Computed values

CoSi2 (space group Fm-3m), vacancy-mediated Ag diffusion, Si sublattice, paired with V_Si, rich limits at the elemental references or the onset of spontaneous vacancy formation, other compounds not considered by DFT-r2SCAN (remark: this method missed its lab check; a structure wasn't relaxed in its final electronic state; an upper bound; diffusion in real samples may be far faster) -> activation energy of diffusion with equilibrium vacancies, Co-rich 2.55 eV, activation energy of diffusion with equilibrium vacancies, Si-rich 3.16 eV
shorted FeCAP made of (001)-oriented Pca21 Hf0.5Zr0.5O2 and Ru(0001) electrodes, cation-ordered monodomain film of 8 cation layers, hcp Ru electrodes strained to the film lattice, sharp interfaces, P relative to cubic fluorite by TASK on r2SCAN+rVV10 geometries (remark: the same calculation in HSE06 missed its lab check; the electrode is strained by up to 5.9%) -> electron barrier height for polarization directed away from the interface 2.48 eV, Schottky barrier for electrons ΦBn (P toward the contact) 2.75 eV, p-type Schottky barrier with polarisation pointing away from the interface 2.87 eV, p-type SBH (polarization into the interface) 2.60 eV
NZr (space group Fm-3m), freestanding 0.23-nm-thick (100)-oriented thin film, thickness 1 ML, temperature 300 K, current direction [011] by PBEsol + non-self-consistent spin-orbit coupling on rescaled r2SCAN geometries (remark: not checked against measurements; a slightly lower magnetic state may exist) -> ballistic conductance divided by width (Gb/W) 4.58 G₀/nm, ballistic conductance per unit area 1.56 ×10¹⁵ S/m², ballistic G/A as a fraction of the bulk value 1.37, CRTA conductivity divided by the bulk value at identical τ 0.774
gaseous TeMe2, name: dimethyltellurium by ωB97M-V without VV10//ωB97X-D3(BJ) (remark: not checked against measurements) -> average static electronic dipole polarizability 10.3 Å^3
SiMe4 adsorbed on bare monoclinic HfO2(-111), adsorbed as the whole molecule, 0.76 per square nanometre by r2SCAN+rVV10 -> net Bader charge of the adsorbate 0.03 e, E_vac(after adsorption) − E_vac(before adsorption) -0.48 eV
amorphous SiO2 with 4.1 OH per nm², reaction [C4H9O3P]H* + Hf(OtBu)4 → [C4H9O3P]Hf(OtBu)3* + tBuOH (Hf(OtBu)4 = tetrakis(tert-butoxo)hafnium) at a full inhibitor layer of butylphosphonic acid (bound by BuPO3H2 + OH* → PC4H10O3* + H2O; 3.4 per nm²), 1.45 nm² cell by HSE06-D3(BJ)//r2SCAN+rVV10 (remark: not checked against measurements; a chelated product may be lower; one patch of a glass that a learned potential made; the slab has a lower form) -> energy of the adsorbed products relative to the separated reactants -0.45 eV, reaction energy to the fully separated products, referenced to the separated reactants -0.96 eV
NiSi(010) (clean surface, Pnma indexing, b = shortest axis), F atom (in F3S; bonded to S; one of 3 alike) of reacted SF6 (split into F3S (on Ni) and 3 × F (on Si)), surface concentration Γ = 0.89 nm⁻² by r2SCAN ΔSCF on r2SCAN+rVV10 geometries (remark: not checked against measurements; the thin slab distorts; the surface is metastable, as it has a lower form; other products may be lower) -> F 1s binding energy shift relative to F bonded to S in gas-phase SF6 (work function of the adsorbate-free surface added) -3.68 eV, F 1s BE shift, initial-state part (adsorbate-free surface WF added, reference: F bonded to S in gas-phase SF6) 0.18 eV, final-state component ΔE_final of the F 1s shift from F bonded to S in SF6 gas, after addition of the work function of the surface without adsorbate -3.86 eV
CN adsorbed on Mo/N-terminated β-Mo2N(001) by RPBE//rev-vdW-DF2 (remark: the same calculation in rev-vdW-DF2 missed its lab check) -> formation energy E_f with respect to gaseous CH4, NH3 and H2 1.82 eV